Computed values

* gas-phase ion-pair formation e⁻ + SMe → CH3⁺ + S⁻ + e⁻, parent molecule: methanethiyl radical: PBE0-D3(BJ)//ωB97X-D3(BJ) (remark: not checked against measurements) thermochemical threshold energy at 0 K 11.09 eV
* gas-phase dissociative ionization e⁻ + BCl(NEt2) → B(NEt2)⁺ + Cl + 2 e⁻: B2GP-PLYP-D3(BJ)//ωB97X-D3(BJ) (remark: not checked against measurements) thermochemical threshold energy at 0 K 11.66 eV
* dissociative attachment of a free electron to BBr₂I (gas phase, products BBr₂⁻ and I): B2GP-PLYP-D3(BJ)//ωB97X-D3(BJ) (remark: not checked against measurements) thermochemical threshold energy at 0 K 1.88 eV
* AuCl₂⁺ + Cl + 2e⁻ channel in electron ionization of gaseous AuCl₃: r2SCAN-D4//ωB97X-D3(BJ) (remark: not checked against measurements; a ground state's spin is unsure) thermochemical threshold energy at 0 K 11.77 eV
* gas-phase dissociative ionization e⁻ + SnCl3(NHtBu) → SnCl3 + NHtBu⁺ (rearranged) + 2 e⁻: ωB97M-V//ωB97X-D3(BJ) (remark: not checked against measurements) thermochemical threshold energy at 0 K 7.80 eV
* the gas-phase dissociative ionization e⁻ + GeF3I → GeF2I + F⁺ + 2 e⁻: PBE0-D3(BJ)//ωB97X-D3(BJ) (remark: not checked against measurements) thermochemical threshold energy at 0 K 22.34 eV
* the gas-phase dissociative ionization e⁻ + GaEtCl2 → GaCl2⁺ + C2H5 + 2 e⁻: B2GP-PLYP-D3(BJ)//ωB97X-D3(BJ) (remark: not checked against measurements) thermochemical threshold energy at 0 K 11.12 eV
* dissociative attachment of a free electron to CoHCl₂ (gas phase, products CoHCl⁻ and Cl): B2GP-PLYP-D3(BJ)//ωB97X-D3(BJ) (remark: not checked against measurements; spin-contaminated) thermochemical threshold energy at 0 K 0.13 eV